Calculated properties

- unpassivated (110) face of rutile-structured SnO2, ordered monolayer of the sulfonic acid C6H6O3S (R-SO3H → RSO3* + H*, R = phenyl, H* on a surface anion), 4.66 molecules/nm², 2 per cell: r2SCAN+rVV10 on rev-vdW-DF2 geometries (remark: this kind of calculation missed its lab check; sensitive to the slab's thickness; such changes were mostly too negative; not every molecule is bonded to the surface) change in work function on coating (the step in the vacuum level, with no band bending) -2.05 eV
- pristine Pt(111), ordered monolayer of the carboxylic acid C9H18O2 (R-COOH → RCOO* + ½ H2, R = octyl), 3.75 molecules/nm², 1 per cell: optB88-vdW on rev-vdW-DF2 geometries (remark: this kind of calculation missed its lab check; such changes were mostly too negative; noisy by about 0.05 eV) change in work function on coating -1.78 eV
- pristine Ir(111), ordered monolayer of the thiol C7H8S (R-SH → RS* + ½ H2, R = benzyl), 5.24 molecules/nm², 2 per cell: rev-vdW-DF2 (remark: this kind of calculation missed its lab check; such changes were mostly too negative) change in work function on coating -2.12 eV
- uncoated hexagonal La2O3 (0001), ordered monolayer of the phosphonic acid C10H6F17O3P (R-PO(OH)2 → RPO3H* + H*, R = 1H,1H,2H,2H-perfluorodecyl, H* on a surface anion), 2.99 molecules/nm², 2 per cell: optB88-vdW on rev-vdW-DF2 geometries (remark: this kind of calculation missed its lab check; such changes were mostly too negative; protons moved, so the layer isn't quite the equation's product; includes a rearrangement of the surface) change in work function on coating (the step in the vacuum level, with no band bending) 1.21 eV
- bare tetragonal SrTiO3(001), TiO2-ended, ordered monolayer of the amine C4H11N (R-NH2 → RNH2*, R = butyl), 3.3 molecules per nm², 1 per cell: BEEF-vdW on rev-vdW-DF2 geometries (remark: this kind of calculation missed its lab check; such changes were mostly too negative) change in work function on coating (the step in the vacuum level, with no band bending) -2.12 eV
- clean GaN(10-10) surface, ordered monolayer of the phosphonic acid C11H26NO3P (R-PO(OH)2 → RPO3H* + H*, R = 11-aminoundecyl, H* on a surface anion), 3.04 molecules/nm², 1 per cell: r2SCAN+rVV10 on rev-vdW-DF2 geometries (remark: this kind of calculation missed its lab check; such changes were mostly too negative; protons moved, so the layer isn't quite the equation's product) change in work function on coating (the step in the vacuum level, with no band bending) -0.14 eV
- 4H-SiC(0001), with one OH on each top Si atom, ordered monolayer of the aminosilane C15H36N2Si (O-H* + R-SiMe2(NMe2) → O-SiMe2R* + HNMe2, R = 11-aminoundecyl), 2.44 molecules per nm², 1 per cell: optB88-vdW on rev-vdW-DF2 geometries (remark: this kind of calculation missed its lab check; on the hexagonally stacked one of this polytype's two terraces; such changes were mostly too negative; the uncoated slab has two close forms, which differ in work function) change in work function on coating (the step in the vacuum level, with no band bending) 0.60 eV
- bare Rh(111), ordered monolayer of the alcohol C18H38O (R-OH → RO* + ½ H2, R = octadecyl), 4.6 molecules per nm², 2 per cell: optB88-vdW on rev-vdW-DF2 geometries (remark: this kind of calculation missed its lab check; such changes were mostly too negative; noisy by about 0.05 eV) change in work function on coating -1.40 eV
- bare θ-TaN(0001), Ta termination, ordered monolayer of the phosphonic acid C4H11O3P (R-PO(OH)2 → RPO3H* + ½ H2, R = butyl), 3.36 molecules/nm², 1 per cell: rev-vdW-DF2 (remark: this kind of calculation missed its lab check; such changes were mostly too negative; a packing that reacted further is lower, so the layer may not last) change in work function on coating -2.94 eV
- pristine Al(111), ordered monolayer of the carboxylic acid C19H38O2 (R-COOH → RCOO* + ½ H2, R = octadecyl), 3.63 molecules/nm², 1 per cell: BEEF-vdW on rev-vdW-DF2 geometries (remark: this kind of calculation missed its lab check; such changes were mostly too negative; a thicker slab binds a little more weakly) change in work function on coating -1.60 eV
- pristine Co(0001), ordered monolayer of the thiol C6H5F9S (R-SH → RS* + ½ H2, R = 1H,1H,2H,2H-perfluorohexyl), 2.72 molecules/nm², 1 per cell: rev-vdW-DF2 (remark: this kind of calculation missed its lab check; such changes were mostly too negative) change in work function on coating -0.84 eV
- clean β-Mo2N(001), ordered monolayer of the thiol C4H10S (R-SH → RS* + ½ H2, R = butyl), 3.69 molecules/nm², 2 per cell: optB88-vdW on rev-vdW-DF2 geometries (remark: this kind of calculation missed its lab check; r2SCAN+rVV10's magnetism here may be an artefact; such changes were mostly too negative; noisy by about 0.05 eV) change in work function on coating -1.36 eV